First-principles data

[r2SCAN] HfMn2Ni9 (space group P4/mmm): formation energy per atom = -0.27 eV atom⁻¹
[AM05] Ca2Rh (space group Fm-3m) (remark: doubtful: it includes the strain energy of another functional's geometry): formation energy per atom = -0.10 eV atom⁻¹
[HSE06] Mg2Hf2SnO8 (space group C2/m): formation energy per atom = -2.88 eV atom⁻¹
[r2SCAN] Pb7S6Te (space group R-3m): formation energy per atom = -0.64 eV atom⁻¹
[LDA] YAgCuPb (space group F-43m): formation energy per atom = -0.26 eV atom⁻¹
[RPA@PBEsol] Mn6FeAlO2 (space group Fm-3m) (remark: doubtful: it includes the strain energy of another functional's geometry): formation energy per atom = -0.44 eV atom⁻¹
[HSE06] MgTl2SiTeSe3 (space group Cm) (remark: doubtful: it includes the strain energy of another functional's geometry): formation energy per atom = -0.67 eV atom⁻¹
[PBEsol] NpAu2Sn2 (space group I4/mmm) (remark: not the ground state): formation energy per atom = 0.06 eV atom⁻¹
[PET-OMat-S (machine-learned potential)] LiPtNiGa (space group F-43m): formation energy per atom = -0.55 eV atom⁻¹
[RPA@r²SCAN] As2SeSBr2 (space group Pm): formation energy per atom = -0.33 eV atom⁻¹
[PET-OMAD-S (machine-learned potential)] ScBiS3 (space group R3c): formation energy per atom = -1.15 eV atom⁻¹
[r2SCAN] CsAuO (space group Cmcm): formation energy per atom = -0.94 eV atom⁻¹
[LDA] InScBi (space group P4/nmm): formation energy per atom = -0.40 eV atom⁻¹
[PBEsol] Cs2MnF2Br4 (space group I4/mmm): formation energy per atom = -1.77 eV atom⁻¹
[HSE06] Mn4Co2PdNi (space group Amm2) (remark: doubtful: it includes the strain energy of another functional's geometry): formation energy per atom = -0.25 eV atom⁻¹
[PBEsol] KLiAgAs (space group R3m): formation energy per atom = -0.38 eV atom⁻¹